Simulation summary

DFT (r2SCAN) predicts that AlAsO4 (aluminum arsenate) in No. 82 (at 300 K) has a frequency below which heat is carried (50%) of 72 cm-1 and a frequency below which heat is carried (90%) of 155 cm-1. DFT (r2SCAN) predicts that IrSb3 (iridium triantimonide) in No. 204 (at 600 K) has a frequency below which heat is carried (50%) of 42 cm-1 and a frequency below which heat is carried (90%) of 109 cm-1. r2SCAN+U predicts that Ga4LaMn3O12 in No. 204 (at 300 K) has a frequency below which heat is carried (50%) of 67 cm-1 and a frequency below which heat is carried (90%) of 179 cm-1. r2SCAN+rVV10 gives Ca3I3P in No. 214 (at 300 K) a frequency below which heat is carried (50%) of 26 cm-1 and a frequency below which heat is carried (90%) of 57 cm-1.